DFT results

At the HSE level, Nb2Pt in I4/mcm, no. 140 (pressure: 9 GPa) shows a volume of 16.9 Å³/atom.